We ran rev-vdW-DF2 on a two-dimensional structure of BN in P-6m2, #187 (thickness of 2 layers) (remark: doubtful) and found that its ionization potential is 6.04 eV. When ordered Zr0.25Ti0.75Re2 in P3m1, #156 is calculated with PET-OMat-S (machine-learned potential), the transverse elastic wave velocity in the polycrystal is 1.977 km s⁻¹ and the θ_D from elastic constants is 260.7 K. When a (11-20) slab of Co2AsI in P-6m2, #187 (10.8 Å thick film) is calculated with BLYP (remark: doubtful: it includes the strain energy of another functional's geometry), the surface energy is 0.03 J/m². In the lab, NbSi2 (P6222) shows a density of 5.66 g/cm³ (C40) and a = 4.8, c = 6.6 Å (hexagonal). When C40 NbSi2 in P6222 is calculated with DFT (PBE), the D_calc is 5.609 g/cc, the average nearest-neighbour interatomic distance is 2.588 angstrom, the lattice constant a is 4.810 angstrom, the c-axis length is 6.607 angstrom and the average distance d_avg from Nb to the 10 nearest atoms is 2.715 angstrom. We ran DFT (PBE) on a neutral Sr-site vacancy (17-fold site) in ordered SrPd2AsSb0.5P0.5 in P4mm, #99 (supercell of 30 atoms) and found that its electronic DOS in a window of about ±0.4 eV centered on the Fermi energy is 0.506 states/eV per atom. We ran DFT (PBE) on the (010) surface of CoFe in Cmmm (12.1 Å film) and found that its average nearest-neighbour interatomic distance is 2.429 angstrom, its vertical distance between the film's topmost and bottommost nuclei is 10.20 angstrom and its minimum atomic pair distance r_min is 2.382 angstrom. When CoAl3 in P4/mmm, #123 is calculated with WC, the electronic DOS in a window of about ±0.4 eV centered on the Fermi energy is 0.476 states/eV per atom. When Sb substituting for Pb (site 1 of 3) in ordered PbS0.2Se0.8 in C2/m, #12 (on 1 of 15 sublattice sites) is calculated with AM05 (remark: doubtful: it includes the strain energy of another functional's geometry), the substitutional energy is 1.36 eV. We ran optB88-vdW on a sheet of BaSnPCl in R3m (1 layer) (remark: doubtful) and found that its CBM depth below vacuum is 3.70 eV. We ran r2SCAN+D3(BJ) on a two-dimensional structure of GaNbS2Se2 in Pm, #6 (1 monolayer) (remark: doubtful) and found that its CBM depth below vacuum is 5.38 eV. We ran HSE06 hybrid DFT on Fe substituting for In in ordered Sc0.5In0.5N in R-3m, #166 (on 1 of 8 sublattice sites) (remark: doubtful) and found that its calculated largest gap near E_F is 1.738 eV. When Cs3Sr2PbCl9 in P-3m1, #164 is calculated with r2SCAN+D3(BJ) (remark: doubtful: it includes the strain energy of another functional's geometry), the mixing energy relative to CsPbCl3 and CsSrCl3 in the Pm-3m structure is 4.814 meV atom⁻¹. We ran HSE06@PBE on a (010) slab of GaAl2PAs2 in Imm2, #44 (6.0 Å thick film) and found that its calculated smallest direct gap is 1.376 eV. We ran PET-OMat-S (machine-learned potential) on Si4C in R3m, #160 and found that its formation enthalpy is 0.25 eV per atom. We ran DFT (PBE) on ordered Al0.75In1.25NP in Cm, #8 (remark: doubtful: it includes the strain energy of another functional's geometry) and found that its mixing energy relative to Al2NP and In2NP in the R3m structure is -4.873 meV atom⁻¹. We ran RPBE on a sheet of Bi2Sb2SeTe5 (remark: doubtful) and found that its ionization potential is 4.98 eV.